Computed values

formula & symmetry & case & functional & redness (a*) & b* component in CIE L*a*b* color space & chroma √(a*² + b*²) & solar absorptance αs (flat surface) [%] & luminous transmittance in daylight (10 nm film) [%] & spectral width of the hyperbolic region [eV] \\
\hline
La4GeSbTe2 & P2/m & wavelength: 633, thickness: 10 & PBEsol & -2 & 1 & 2 & 63 & 39 & 0.00 \\
La2ON & R-3m & wavelength: 633, thickness: 10 & PBEsol & 34 & -21 & 40 & 41 & 92 & 0.00 \\
rock-salt ThN & Fm-3m & wavelength: 633, thickness: 10 & r²SCAN & -7 & 49 & 49 & 35 & 68 & 0.00 \\
Ti11O18 & P1 & wavelength: 633, thickness: 10 & r²SCAN & 2 & 50 & 50 & 56 & 75 & 0.19 \\
Sc3Ti2N4 & P-3m1 & wavelength: 500, thickness: 10 & r²SCAN & 3 & 22 & 22 & 46 & 46 & 0.00 \\
cubic perovskite BaMoO3 & Pm-3m & wavelength: 633, thickness: 10 & PBEsol & 39 & 79 & 88 & 32 & 96 & 0.00 \\